crystal & system & functional & remark & net Rh loading per cycle at T = 100 °C [atoms/nm²] \\
\hline
thermal ALD of Rh on Rh(111) from Rh(acac)(cod), then NH3, then H2 & doses: 10 Pa for 2 s then 100 Pa for 10 s then 100 Pa for 10 s, with 5 s purges, acac: acetylacetonate, cod: 1,5-cyclooctadiene & a mean-field microkinetic model on rev-vdW-DF2 (worse than guessing on published processes) & this model missed its lab check; the model has no sink for the precursor's carbon, so any that stays limits growth; no growth of Rh, with solid C favoured; that may be false, as this functional puts deposition too far uphill & 0.00 \\